First-principles data

crystal; system; theory; remark; result
amorphous HfO2 surface at a coverage of 6.7 OH per nm²; "surface Hf atom (bonded to 6 O, and to O of the adsorbate; 3.3 Å below the adsorbate-free surface's top heavy atom) beside intact adsorbed benzaldehyde, coverage 0.84 × 10¹⁴ cm⁻²"; HSE06 ΔSCF on r2SCAN+rVV10 geometries; "its lab check passed, but had no case like this; one small patch, and a learned potential made the glass; less sure for a transition metal in a compound"; Hf 4f7/2 CLS relative to the substrate component 0.29 eV
amorphous SiO2 surface at a coverage of 4.1 OH per nm²; "Hf atom (in C16H41HfN4; bonded to 4 N, and to O of the surface) of reacted Hf(NEt2)4 (turned into C16H41HfN4 (with H from the slab, on O)), coverage 0.34 × 10¹⁴ cm⁻²"; r2SCAN ΔSCF on r2SCAN+rVV10 geometries; "not checked against measurements; one small patch, and a learned potential made the glass; the surface is metastable, as it has a lower form; other products may be lower; less sure for a transition metal in a compound"; "core-level Hf 4f7/2 binding-energy shift (relative to Hf bonded to 4 N in gaseous Hf(NEt2)4) 0.58 eV; initial-state part of the Hf 4f7/2 shift (relative to Hf bonded to 4 N in gaseous Hf(NEt2)4) 1.03 eV; final-state (screening) part of the Hf 4f7/2 shift (relative to Hf bonded to 4 N in gaseous Hf(NEt2)4) -0.45 eV"